Calculated properties

## a-TiO₂ with a surface OH coverage of 4.1 per nm², tetrakis(dimethylamido)hafnium adsorbed on a full inhibitor layer of butanethiol (bound by BuSH + OH* → C4H9S* + H2O; 2.7 per nm²), less one molecule per cell,, surface cell area 1.46 nm², p = 10 Pa
transition-state theory on optB88-vdW//r²SCAN+rVV10 results
remark: not checked against measurements; one patch of a glass that a learned potential made; with estimated vibrations
log10 of the equilibrium fractional coverage by the intact molecule, ignoring reactions (250 °C): -0.4

## the gas-phase dissociative electron attachment e⁻ + MnOF2 → MnF2⁻ + O
PBE0-D3(BJ)//ωB97X-D3(BJ) results
remark: not checked against measurements
thermochemical threshold energy at 0 K: 1.56 eV

## isolated In⁰–Ta⁰ atom pair, lowest-lying state found, taken as positive with the positive pole at Ta
scalar-relativistic r²SCAN results
dipole moment (2.6 Å apart): 0.08 D

## second intermediate in the aqueous cleavage of the Si-Si bond of Si(GeH3)2(OH)-SiH3 (a cluster model of SiGe) by HF2⁻, 3 further explicit waters, etchant at 1 mol/L, associative path; at this point: with the bond broken and a new group on the center
ωB97M-V/SMD//B3LYP-D4 results
intrinsic atomic orbital charge on the central Si: 1.17 e
intrinsic atomic orbital charge on the leaving Si: -0.21 e
Si-F Wiberg bond order (new bond): 0.58

## α-cristobalite SiO₂(101) hydroxylated with 4.9 single silanols per nm², with Cl in place of 4.9 OH per nm², removal of one surface atom as SiCl4(g), 1.63 nm² surface cell
rev-vdW-DF2//r²SCAN+rVV10 results
remark: not checked against measurements; an upper bound
removal energy (at the easiest site found, with any ligands taken from the surface): 12.37 eV

## interstitial N₂ in amorphous InGaZnO_x (In:Ga:Zn = 2:1:1), averaged over sites adjacent to voids, EF at the CBM, relative to N₂ gas
HSE06 (relaxed in HSE06) results
remark: a learned potential made the glass; not checked against measurements; without dispersion
formation energy (charge 0): 1.29 eV

## hydrogenated amorphous silicon (a-Si:H) containing 10% hydrogen (H₁₂Si₁₀₈ supercell), one NO molecule, at the minimum-energy site of one simulation cell, centre 2.22 Å from the closest atom of the guest-free glass, closest contact N···H = 2.40 Å
rev-vdW-DF2 on r²SCAN+rVV10 geometries results
remark: not checked against measurements; a learned potential made the glass; the search can miss sites where the gas takes an electron or reacts; for the intact gas, which may also react with the glass
solution energy (from the free gas, negative if bound): -0.16 eV

## reaction AlH3(N(CH3)3)* → AlH3* + N(CH3)3* on Al/Ni-terminated NiAl(110) precovered with 12.8 Al per nm², surface cell area 0.94 nm²
rev-vdW-DF2 results
remark: this method missed its lab check on clean surfaces' barriers; only an estimate, as no saddle converged
activation barrier from the adsorbed reactant: 0.61 eV
energy of the transition state relative to the gas-phase reactant: -0.46 eV

## PH adsorbed on Si-terminated MnP-type RhSi(011) (axes b < a < c)
rev-vdW-DF2 results
net Bader charge on the adsorbate: -0.33 e
work function change on adsorption (one adsorbate per 1.58 nm²): -0.02 eV
highest harmonic wavenumber of the adsorbate: 2219 cm-1

## wurtzite AlN (P6₃mc), substitutional sodium impurity at the aluminum site, minimum-energy configuration at every charge state
r²SCAN results
remark: not checked against measurements
transition level above valence band (-1/-2): 1.39 eV
pressure coefficient of the transition level's height above the valence band (-1/-2): 3 meV/GPa
pressure coefficient of the transition level's depth below the conduction band (-1/-2): 39 meV/GPa

## isolated Si⁰–Ru⁰ atom pair, lowest-lying electronic state obtained
scalar-relativistic r²SCAN results
highest occupied orbital energy (0.2 Å apart): -5.42 eV
highest occupied orbital energy (0.25 Å apart): -5.24 eV
highest occupied orbital energy (0.3 Å apart): -5.06 eV
highest occupied orbital energy (0.35 Å apart): -4.89 eV
highest occupied orbital energy (0.4 Å apart): -4.21 eV
highest occupied orbital energy (0.45 Å apart): -4.27 eV

## RhAl (Pm3̄m), freestanding 1.8-nm-thick (111)-oriented thin film, 21 atomic planes thick, aluminum outermost on each side
r²SCAN results
density of states at the Fermi level: 0.294 states/(eV atom)